Computed values

We ran HSE06 on the v$_{Si}$–H$_{i}$ pair in 4H-SiC (4H polytype, charge -2, spin 1/2, on the quasi-cubic site of Si, about C1 symmetry, nucleus: Si with 4 C at 1.83 to 1.90 Å, 1.83 Å from the atom with the most spin, the lower in isotropic coupling's size of 2 such) (remark: the isotropic part lacks core polarization) and found that its ²⁹Si isotropic hyperfine coupling constant is 32.0 MHz and its anisotropic HF interaction constant b for ²⁹Si (defined by A∥ = a + 2b) is 0.89 MHz.